DFT results

[r2SCAN+U] NaMo(SO₄)₂ in P3̄: formation energy = -1.79 eV/atom
[r2SCAN+U] Fe₉Ti₃O₁₆ in Pnnm: formation energy = -2.10 eV/atom
[r²SCAN] Sr₂MgAg₃As₄ in P4̄m2: formation energy = -0.64 eV/atom
[r2SCAN+rVV10] CsBaTmCl₆ in P3̄1c: formation energy = -2.70 eV/atom
[r²SCAN] As3P in Pmm2: formation energy = 0.08 eV/atom
[r2SCAN+U+rVV10] CsPuVCl₆ in P312: formation energy = -2.10 eV/atom
[r²SCAN] ScIr₃B in Pm3̄m: formation energy = -0.70 eV/atom
[r²SCAN] Pr₂Cr₃Co₁₄ in R3̄m: formation energy = 0.18 eV/atom
[r²SCAN] YPd₂ZnGa₂ in P3̄m1: formation energy = -0.71 eV/atom
[r²SCAN] TaVRhIr in I-4m2: formation energy = -0.58 eV/atom
[r2SCAN+rVV10] C2H8Co2O8P2 in P21/c: formation energy = -1.21 eV/atom
[r²SCAN] PbHgTeO6 in P-31c: formation energy = -0.86 eV/atom
[r²SCAN] SrLa₅Zn₄ in P4/mmm: formation energy = -0.24 eV/atom
[r²SCAN] Y₂Ru₃Ga in R3̄m: formation energy = -0.46 eV/atom
[r2SCAN+rVV10] Ba₂YTaS₆ in R3̄m: formation energy = -1.97 eV/atom
[r²SCAN] ErSi in Cmcm: formation energy = -0.90 eV/atom